Computed values

Calculations on Ta3NbC4 (space group Cmmm) with DFT-r2SCAN yield a lowest bulk plasmon energy of 18.27 eV. Calculations on AlBaPd (space group No. 198) with DFT-r2SCAN yield a lowest bulk plasmon energy of 8.61 eV. Calculations on Zr3PdS (space group Cmcm) with DFT-r2SCAN yield a lowest bulk plasmon energy of 15.03 eV. With DFT-r2SCAN, we obtain for In₇Sn (space group No. 225) a lowest bulk plasmon energy of 11.32 eV.